DFT results

bare Mo(110) versus α-cristobalite SiO2(101) with 4.9 Si-H per nm², initial uptake of MoCl5 after the inhibitor aniline (100 Pa; a layer with a one-molecule gap in each cell wherever it stays), partial pressure of the precursor: 10 Pa
functional: transition-state theory on optB88-vdW//r2SCAN+rVV10 (no better than guessing on published processes)
remark: r2SCAN+rVV10 missed its lab check on sticking probabilities; first steps on ideal surfaces, not a film's selectivity; the limits are for a further step that takes 1 s or no time; this approach missed its lab check on selectivity; uptake on Mo(110) may be too high
lower limit of log10 of the uptake rate on Mo(110) over that on H-terminated cristobalite (250 °C): 8.5
lower limit of log10 of the uptake rate on Mo(110) over that on H-terminated cristobalite (400 °C): 7.6
lower limit of log10 of the uptake rate on Mo(110) over that on H-terminated cristobalite (550 °C): 7
upper limit of log10 of the uptake rate on Mo(110) over that on H-terminated cristobalite (250 °C): 13.1
upper limit of log10 of the uptake rate on Mo(110) over that on H-terminated cristobalite (400 °C): 11.3
upper limit of log10 of the uptake rate on Mo(110) over that on H-terminated cristobalite (550 °C): 10.0